{"compound": "4H-silicon carbide", "space_group": "P63mc", "system": "Ga_Si defect, 4H, hexagonal Si site, charge state -1", "method": "r²SCAN + T-matrix", "remark": "not checked against measurements; the defect's scattering is probably a little low; a weak resonance can come from the cell's size", "phonon-scattering resonance frequency f_res [THz]": 5.8}